Calculated properties

- (110) Fe2CoNiB2 surface [Fmm2, #42], film thickness 5.3 Å: PET-OMat-S (machine-learned potential) surface formation energy 2.51 J/m^2
- (001) Cu5Zn2 surface [C2/m, #12], film thickness 5.8 Å: PET-OMat-S (machine-learned potential) surface formation energy 1.54 J/m^2
- Pb2SeTe [R-3m], (11-20) surface, 9.0 Å film: PET-MAD-S 1.6 (machine-learned potential) surface formation energy 0.27 J/m^2
- (100) BeAgGaS3 surface [P-1, #2], film thickness 14.6 Å: LDA surface formation energy 1.01 J/m^2
- (11-20) hexagonal zinc telluride surface [P63mc, #186], film thickness 4.4 Å: PBE surface formation energy 0.17 J/m^2; vs experimental value: ZnTe (F-43m): surface energy = 0.56 J/m² ((110) face, fracture energy, fracture experiments)
- (100) NbIrSi surface [Pnma, #62], film thickness 6.4 Å: PW91 (remark: doubtful: it includes the strain energy of another functional's geometry) surface formation energy 3.12 J/m^2
- ZnO (zinc(II) oxide) [F-43m, #216], (110) surface, film thickness 6.4 Å: SevenNet-l3i5 (machine-learned potential) surface formation energy 0.88 J/m^2
- (010) CdCrTe2 surface [R3m, #160], film thickness 8.9 Å: MACE-MPA-0 (machine-learned potential) surface formation energy 0.22 J/m^2
- (110) fcc lithium metal surface, film thickness 7.6 Å: MEAM (force field) surface formation energy 0.43 J/m^2
- (111) L12 Fe3Ni surface, film thickness 4.0 Å: PBEsol surface formation energy 2.48 J/m^2
- khatyrkite (Al2Cu), (100) surface, film thickness 11.9 Å: PW91 (remark: doubtful: it includes the strain energy of another functional's geometry) surface formation energy 1.29 J/m^2
- (100) IrNiGe2 surface [Pmn21, #31], film thickness 3.6 Å: PBE surface formation energy 1.13 J/m^2
- (100) FeB-type hafnium monosilicide surface [Pnma, #62], film thickness 3.4 Å: PBEsol surface formation energy 2.65 J/m^2
- alpha-Sr2VO4 [I4/mmm], (001) surface, 18.8 Å film: SevenNet-0 (machine-learned potential) surface formation energy 0.60 J/m^2
- (110) Heusler Ru2TiSn surface, film thickness 4.4 Å: LDA (remark: doubtful: it includes the strain energy of another functional's geometry) surface formation energy 2.28 J/m^2
- (010) ZrTiSi4 surface [Amm2, #38], film thickness 7.2 Å: LDA (remark: doubtful: it includes the strain energy of another functional's geometry) surface formation energy 2.32 J/m^2
- YB4 (yttrium tetraboride) [P4/mbm, #127], (100) surface, film thickness 10.6 Å: PET-MAD-S 1.6 (machine-learned potential) surface formation energy 2.51 J/m^2
- (110) SrCd surface [Pm-3m, #221], film thickness 16.9 Å: r²SCAN+D3(BJ) (remark: doubtful: it includes the strain energy of another functional's geometry) surface formation energy 0.68 J/m^2
- (100) Si2CGe surface [Pmn21, #31], film thickness 6.7 Å: PBEsol (remark: doubtful: it includes the strain energy of another functional's geometry) surface formation energy 0.90 J/m^2
- CoFe [R-3m], (11-20) surface, 7.6 Å film: EAM (force field) surface formation energy 2.01 J/m^2
- nadorite (PbSbO2Cl), (100) surface, film thickness 11.4 Å: r²SCAN+rVV10 (remark: doubtful: it includes the strain energy of another functional's geometry) surface formation energy 0.68 J/m^2
- (11-20) MgZnO2 surface [R3m, #160], film thickness 4.9 Å: LDA (remark: doubtful: it includes the strain energy of another functional's geometry) surface formation energy 1.39 J/m^2
- (11-20) SnSiC2 surface [P63mc, #186], film thickness 8.4 Å: PBE surface formation energy 1.72 J/m^2
- B2PSb [P3m1], (11-20) surface, 8.7 Å film: PBE surface formation energy 0.81 J/m^2